Computed values

## Mg5HgO6 in Cmmm
TPSS results
V/N: 10.7 Å^3/atom

## K4Sb2O5 in Amm2, uniaxial [001] strain of -3.6%
GGA-PBE results
V/N: 21.2 Å^3/atom